Formula, Case, Method, Remark, Maximum host-atom displacement [Å], Host-lattice strain energy [eV]
subsurface interstitial Cl under the Si/Ti-terminated C54-TiSi2(131) surface, "axes a < b < c, 1.4 Cl atoms/nm², most stable site 2.15 to 4.3 Å deep", rev-vdW-DF2, "a host atom moved far off its site; metastable, as a structure with a displaced host atom lies over 1 eV lower", 1.50, 4.13